First-principles data

PBEsol gives Zr2MnZn (P4/mmm) an enthalpy of formation of -0.2 eV per atom.
OFR2 predicts that La2CoNiCu2Si4 (P4mm) (1 + 1 superlattice) (remark: doubtful: it includes the strain energy of another functional's geometry) has an enthalpy of formation of -0.7 eV per atom.